- single Cl adatom on the Au(111) surface: r²SCAN+rVV10 distance to the nearest Au atom (at the easiest hop's saddle) 2.58 Å, height above the clean surface's outermost atom (at the easiest hop's saddle) 2.04 Å, Bader charge (at the easiest hop's saddle) -0.45 e, magnitude of its Hirshfeld spin moment (at the easiest hop's saddle) 0.00 μB